Calculated properties

## Cs4InI5 (I4)
r2SCAN+rVV10 results
mass that the first step gives off as I: 9.9 %